Computed values

surface-bound CoF on silicon-terminated CoSi2(111) | rev-vdW-DF2 (remark: some starts fell apart, so it may be short-lived) | minimum bond length from adsorbed-species cobalt to surface silicon: 2.36 Å | shortest bond between an Co atom of the adsorbate and an Co atom of the surface: 2.63 Å | Co–F bond length in the adsorbate: 1.77 Å
Co(tmeda)Cl adsorbed on Co/Si-terminated CoSi(100), tmeda: tetramethylethylenediamine | rev-vdW-DF2 | minimum bond length from adsorbed-species cobalt to surface silicon: 2.16 Å | shortest bond between an Co atom of the adsorbate and an Co atom of the surface: 2.49 Å | minimum bond length from adsorbed-species nitrogen to surface cobalt: 2.22 Å | minimum bond length from adsorbed-species chlorine to surface cobalt: 2.24 Å | largest C-N bond length inside the adsorbate: 1.49 Å | d_C–C of the adsorbed species: 1.53 Å